First-principles data

Q: What does harmonic transition-state theory on RPBE//rev-vdW-DF2 give for Si2H6* → SiH3SiH2* + H* on Mo(321) precovered with 10.8 F/nm² (surface cell area 1.11 nm²) (remark: an adsorbate has partly split; an adsorbed state may be short-lived; it may split as it lands; the saddle is mainly another motion than the bond's breaking; the reactant is unbound in this method, so this means little)?
A: The log10 of the forward rate coefficient in s⁻¹ at 200 °C is 12.7, the log10 of the forward rate coefficient in s⁻¹ at 300 °C is 12.8 and the log10 of the forward rate coefficient in s⁻¹ at 400 °C is 12.9.